Calculated properties

At the r²SCAN+U level, Ba2Sr6MnTi7O22 (Cmm2) shows a splitting between the top valence band and the next same-spin band of 0.11 eV. At the r²SCAN+rVV10 level, C8H8Br2CdN2S2 (P-1) shows a bulk-to-shear modulus ratio of 2.18, a compressional wave velocity of 2.96 km s⁻¹, a S-wave velocity V_S of 1.58 km s⁻¹, a Debye velocity of 1.76 km s⁻¹, a Debye characteristic temperature of 222 K and a theoretical minimum κ_L of 0.61 W/m·K. According to r2SCAN, La2Sc2O (P4/mmm) has an unscreened Drude plasma energy of 3.66 eV, an unscreened plasma energy (minimum over polarisation directions) of 3.48 eV, a lowest plasmon frequency of 8.43 eV, a negative of the ratio of the real to the imaginary part of the permittivity at 633 nm of 0.39, a solar absorptance of an opaque sample of 40 % and a light transmittance τ_v of a 10 nm layer of 31 %. According to r2SCAN, YIrAl4 (Pmma) has a Fermi-level density of states of 0.25 per eV per atom. According to r2SCAN, VCoRh2 (No. 123) has a 3d-projected electron count per V site in the occupied bands of 3.8, a centroid of the occupied V 3d PDOS (E_F = 0) of -2.52 eV, a 3d-projected electron count per Co site in the occupied bands of 7.6, a centroid of the occupied Co 3d PDOS (E_F = 0) of -2.88 eV, a 4d-projected electron count per Rh site in the occupied bands of 8.3 and a centroid of the occupied Rh 4d PDOS (E_F = 0) of -3.21 eV. According to r2SCAN, YWB3 (P21/m) has a Fermi-level density of states of 0.22 per eV per atom. At the r2SCAN level, LaSnGe (Cmcm) shows a smallest germanium–germanium separation d_min of 2.56 Å, a La–Ge nearest-neighbor distance of 3.12 Å and a smallest tin–tin separation d_min of 3.13 Å. According to r²SCAN+U shifted to the HSE06 gap, BaFe2Nb4O14 (No. 2) has a direct absorption onset at α = 1 μm⁻¹ of 4.04 eV, a calculated absorption onset energy minus bandgap of 0.04 eV, a direct absorption onset at α = 10 μm⁻¹ of 4.26 eV, an α_dir(589 nm) of 0.00 per μm and a theoretical maximum power conversion efficiency of a 0.5 μm thick solar cell from direct absorption of 0.0 %. According to r2SCAN, BaSrPd4Si2 (No. 187) has a width of the energy range where the principal components of Re ε differ in sign of 0.86 eV and a mean imaginary dielectric constant ε₂ due to interband transitions at wavelengths of 800 to 2500 nm of 6.5. At the r2SCAN level, La4PdN2 (No. 63) shows a La–N nearest-neighbor distance of 2.51 Å and a La–Pd nearest-neighbor distance of 2.92 Å. At the HSE06 level, Tl3SbS3 (R3m) shows a calculated energy gap of 1.93 eV. Measurements on it find a band gap of 1.48 eV (direct). According to r2SCAN, Ti2Ta (No. 2) has a magnitude of the spin contribution to the titanium magnetic moment in the presence of SOC of 0.34 Bohr magnetons and a total spin magnetic moment with spin-orbit coupling of 0.07 μB per formula unit. According to r2SCAN, EuPuN2 (No. 166) has a Pu–N nearest-neighbor distance of 2.41 Å and a Eu–N nearest-neighbor distance of 2.61 Å. According to r2SCAN, Ta3Mo2B6 (No. 65) has an average partial charge on tantalum by Bader partitioning of 1.42 e, an average partial charge on molybdenum by Bader partitioning of 0.54 e and an average partial charge on boron by Bader partitioning of -0.89 e. At the r²SCAN+rVV10 level, Fr2SeBr6 (No. 225) shows a m_e* (DOS) of 1.1 m_0, an effective density of states for electrons at T = 300 K of 2.9e+19 cm^-3, a ΔE to next CB of 1.00 eV, a hole effective mass m_h* of 1.9 m_0, a hole DOS effective mass of 7.6 m_0 and an effective density of states at the valence band edge at 300 K of 5.2e+20 cm^-3. According to r²SCAN+rVV10, LaInSb2 (P4/mmm) has a bulk modulus B of 59 GPa. According to r2SCAN, La8RuGe2 (No. 12) has an absolute value of eQV_zz/h at the germanium nucleus of 16.7 MHz and a highest zero-field quadrupole resonance frequency of the Ge nuclei of 2.71 MHz. At the r2SCAN level, HfPd2Au4 (C2/m) shows an absorption cross section per unit volume of a small sphere in water from 400 to 700 nm of 13 μm²/μm³ and an absorption cross section per unit volume of a small sphere in water from 700 to 1350 nm of 4.1 μm²/μm³. According to r²SCAN+rVV10, La4CoPdI2 (No. 10) has an ε_1 at 633 nm of 4.3 and an ε″(633 nm) of 7.7. According to r²SCAN+U, Cr2PaMoO8 (No. 5) has a magnetization M of 0.58 μB per atom. At the r2SCAN level, CuAlTiS4 (No. 74) shows a centroid of the occupied S 3p PDOS (E_F = 0) of -3.62 eV. At the r2SCAN level, V6CrFe (No. 65) shows a ρλ along the worst axis of 13.3 ×10⁻¹⁶ Ω m². At the r2SCAN level, VMnFeCo (No. 216) shows a Fe–Co nearest-neighbor distance of 2.52 Å, a Mn–Co nearest-neighbor distance of 2.52 Å and a V–Mn nearest-neighbor distance of 2.52 Å. According to r2SCAN, Mg2HgS3 (Fdd2) has an elastic stiffness C11 of 90.3 GPa, an elastic stiffness C12 of 34.2 GPa, an elastic stiffness C13 of 52.1 GPa, an elastic stiffness C22 of 90.5 GPa, an elastic stiffness C23 of 52.1 GPa and an elastic stiffness C33 of 73.4 GPa.